DFT results

PBEsol gives V_Al^0 in Zr3RhCu2Al3 (space group P31m) (supercell of 27 atoms) a density of states within about 0.4 eV of the Fermi level of 0.776 states/eV per atom.
HSE06 gives the (001) surface of Ca5Pd2 (space group C2/c) (film thickness 7.6 Å) a calculated band gap of 0.00 eV.
HSE06 gives the (100) surface of LuHOSe (space group P2_1/m) (film thickness 15.2 Å) a calculated smallest direct gap of 3.650 eV.
r2SCAN predicts that La2Pd6Al (space group P-3m1) has a density of states within about 0.4 eV of the Fermi level of 0.302 states/eV per atom.
r2SCAN gives SrGeF (space group R-3m) a hole mass (harmonic mean over directions) of 0.870 m_e.
HSE06 gives Y2GeAs (space group Cmcm) a calculated band gap of 0.00 eV.
HSE06 gives the (110) surface of Pb4SnS5 (space group C2/m) (film thickness 7.8 Å) a calculated smallest direct gap of 1.944 eV.
PET-OMat-S (machine-learned potential) gives Ga4Si2SeS (space group I-4) a bulk modulus of 57 GPa.
In the lab, bulk Sc2Se3 (Fddd) shows a band gap of 2.13 eV. r2SCAN predicts that the (010) surface of Sc2Se3 (space group P21/m) (13.3 Å film) has a calculated band gap of 1.51 eV.
r2SCAN gives the (010) surface of Cd3Se2Te (space group Fdd2) (film thickness 19.8 Å) an electron affinity of 4.43 eV.
PET-OMAD-S (machine-learned potential) gives V_Sr^0 (next to 12 Al and 4 Sr) in Sr3CaAl8 (space group P3m1) (36 atoms per supercell, pure elements as reference) a formation energy of 1.78 eV.
HSE06 predicts that TaTi2NbAl4 (space group I4/mmm) (remark: doubtful: it includes the strain energy of another functional's geometry) has an energy of mixing from TiNbAl2 and TaTiAl2 in the P4/mmm structure of 0.854 meV/atom.
HSE12 gives a thin film exposing the (110) face of HfFeRhAl (~9 Å thick, outermost Al replaced by Tl) a density of states within about 0.2 eV of the Fermi level of 0.208 states/eV per atom, a spin polarisation near the Fermi level of 34.16 % and a largest spin moment on one atom of 2.620 μB.
LDA predicts that a thin film exposing the (001) face of Nb2Ru (~10 Å thick, outermost Nb replaced by V) has a net magnetic moment of 0.66 μB/atom.
PBEsol predicts that Sn4Ge6S2Te7Se (space group Pm) has a median energy of the optical transitions of 1.477 eV and an energy of mixing from Sn2Ge3SSe4 and Sn2Ge3STe4 in the R3m structure of 6.570 meV/atom.
r²SCAN+D3(BJ)-ATM gives the (110) surface of Nb5Mo3 (space group P4/mmm) (4.5 Å film) a density of states within about 0.2 eV of the Fermi level of 1.332 states/eV per atom.
r2SCAN gives Zn_i^0 in Y3Zn (space group P4/mmm) (supercell of 32 atoms) a density of states within about 0.4 eV of the Fermi level of 1.165 states/eV per atom.
HSE06 gives Si substituting for N (site 2 of 2) in Mg3HfTi2N6 (space group C2/m) (1 in 18) (remark: doubtful: it includes the strain energy of another functional's geometry) a substitution energy of 7.68 eV.
MACE-MPA-0 (machine-learned potential) gives TaCrGe (space group P-62m) a formation energy of -0.22 eV/atom.
r2SCAN predicts that Ba3CaSe4 (space group Cmmm) has a calculated widest gap near the Fermi level of 2.308 eV and a calculated gap between filled and empty levels of 2.308 eV.
PBEsol+D3(BJ) gives a sheet of ZnTe (space group R-3m) (1 layer) a mean electron effective mass of 0.09 m_e.
PBEsol gives Se_i^0 in Na2CdSiSe4 (space group I-42m) (32 atoms per supercell, pure elements as reference) a formation energy of 1.33 eV.
LDA gives RbMgSb (space group P4/nmm) a volume of 31.6 Å³/atom.
PBEsol predicts that NpCu2Ge2 (space group I4/mmm) has a lattice constant a of 3.994 Å, a lattice constant c of 10.22 Å, a density of 10.37 g/cm³, a mean distance to the nearest neighbour of 2.536 Å and a shortest distance between two atoms of 2.400 Å.
PBEsol gives Sr_Ba in BaMgLaRuO6 (space group I-4) (1/4 substitution) (remark: not the ground state) a net spin moment of the cell of 12 μB and a largest spin moment on one atom of 1.598 μB.
HSE06 predicts that Rb2CaZn2Se4 (space group C2/m) has a bulk modulus of 26 GPa.
AM05 predicts that Y_Nb^0 in YNbAsO (space group P4/nmm) (supercell of 32 atoms) has a density of states within about 0.4 eV of the Fermi level of 0.426 states/eV per atom.
r²SCAN-L predicts that SnH2F2 (space group P2_1) has a mean electron effective mass of 0.80 m_e.
HSE06+D3(BJ) predicts that C_Se in 2Ha-tantalum(IV) selenide (1/16 substitution) has a substitution energy of 2.83 eV.
PET-OMat-S (machine-learned potential) gives Cu6AlSn (space group P-6m2) an energy of mixing from Cu3Sn and Cu3Al in the P63/mmc structure of 25.71 meV/atom.
BLYP gives Bi_In in CsCl-type RhIn (space group Pm-3m) (1/16 substitution) (remark: doubtful: it includes the strain energy of another functional's geometry) a substitution energy of 1.60 eV.
GW (G0W0@r²SCAN) predicts that MgCdZn4O6 (space group P3) has a calculated widest gap near the Fermi level of 1.970 eV and a calculated gap between filled and empty levels of 1.970 eV.